First-principles data

Formula & System & Functional & Remark & Principal ²⁹Si hyperfine value (smallest in size) [MHz] & Principal ²⁹Si hyperfine value (middle in size) [MHz] & Principal ²⁹Si hyperfine value (largest in size) [MHz] \\
\hline
zinc-blende SiC & Si-site Be, 3C polytype, charge 0, spin 1, about C2v symmetry, nucleus: Si with 4 C at 1.87 to 1.90 Å, 1.87 Å from the atom with the most spin, mean of 4 alike & HSE06 & the isotropic part lacks core polarization & 11.3 & 12.6 & 13.3 \\
diamond cubic Si & substitutional Sb next to substitutional Au, charge +1, spin 1/2, about Cs symmetry, nucleus: Si with 4 Si at 2.35 to 2.37 Å, 7.81 Å from the atom with the most spin, mean of 2 alike & HSE06 & the ground state is unsure; the isotropic part lacks core polarization & -6.97 & -7.36 & -14.1 \\